Compound, Symmetry, Functional, Remark, Result
K2CeTe3O12, R-3m, r2SCAN, -, EFG V_zz (K) 0.21 ×10²¹ V/m²; K-site field-gradient asymmetry parameter 0.00; magnitude of C_Q(K) 0.299 MHz; highest nuclear quadrupole resonance frequency of potassium 0.150 MHz; EFG V_zz (Ce) -19.7 ×10²¹ V/m²; Ce-site field-gradient asymmetry parameter 0.00
CaHfCu10, Pmmm, r2SCAN, -, occupation n_5d per Hf atom 3.1; barycentre of the filled part of the Hf 5d band referenced to the Fermi energy -2.69 eV; occupation n_3d per Cu atom 9.8; barycentre of the filled part of the Cu 3d band referenced to the Fermi energy -3.23 eV
C30H30Gd2N2O16, P-1, r²SCAN+rVV10, -, calculated minimum direct energy gap 3.51 eV
TlNbTeO6, Ima2, r²SCAN shifted to the HSE06 gap, -, refractive index along the a axis at 589 nm 2.06; refractive index n along [010] at λ = 589 nm 2.08; refractive index n in the crystallographic c direction at λ = 589 nm 2.14
La2Rh3Cu, R-3m, r2SCAN, -, EFG V_zz (La) 2.68 ×10²¹ V/m²; La-site field-gradient asymmetry parameter 0.00; magnitude of C_Q(La) 13.3 MHz; highest nuclear quadrupole resonance frequency of lanthanum 2.86 MHz; EFG V_zz (Rh) -11.4 ×10²¹ V/m²; Rh-site field-gradient asymmetry parameter 0.60
LaPdCuAl5, Imm2, r2SCAN, -, formation enthalpy -0.6 eV/atom
MgMnZn4, F-43m, r2SCAN, "metallic, and in good metals electrons carry most of the heat", "ratio of bulk modulus to shear modulus 1.31; compressional wave velocity 5.23 km s⁻¹; sound velocity v_T (shear mode) 3.21 km s⁻¹; Debye-averaged speed of sound 3.55 km s⁻¹; Debye temperature (Θ_D) 427 K; κ_ph,min 1.1 W/m-K"
Ba3Al2ZrO8, P-3m1, r2SCAN, -, hole effective mass in the ab plane 4.3 m_e; m_h* along c 5.0 m_e
Ru5Ir, P-62m, r2SCAN, -, reflectivity for light of wavelength 450 nm 73 %; reflectivity for light of wavelength 550 nm 71 %; reflectivity for light of wavelength 633 nm 68 %; reflectivity for light of wavelength 650 nm 67 %
Ba5InBr5, C2/m, r²SCAN+rVV10, -, occupation n_5p per Ba atom 5.9; barycentre of the filled part of the Ba 5p band referenced to the Fermi energy -14.88 eV; occupation n_5s per In atom 1.6; barycentre of the filled part of the In 5s band referenced to the Fermi energy -4.56 eV; occupation n_5p per In atom 4.0; barycentre of the filled part of the In 5p band referenced to the Fermi energy -0.47 eV
YIrP, I41md, r2SCAN, -, ρ × λ (worst axis) 27.6 ×10⁻¹⁶ Ω m²
Mg6ZnIn2, P-62m, r2SCAN, -, d_NN(Mg–Zn) 2.75 Å; d_NN(Mg–In) 3.00 Å
Fe4Pt5, I4/mmm, r2SCAN, -, log-log slope of magnetic moment versus volume 0.62; bulk modulus (K) 210 GPa
NbMoFe4, F-43m, r2SCAN, -, calculated bandgap energy 0.0 eV
Sc2Rh4ZnAl, P4/mmm, r2SCAN, "metallic, and in good metals electrons carry most of the heat", "ratio of bulk modulus to shear modulus 2.20; compressional wave velocity 5.78 km s⁻¹; sound velocity v_T (shear mode) 3.08 km s⁻¹; Debye-averaged speed of sound 3.44 km s⁻¹; Debye temperature (Θ_D) 417 K; κ_ph,min 1.1 W/m-K"
AgBe2Cl6, C2/c, r2SCAN, -, formation enthalpy -1.2 eV/atom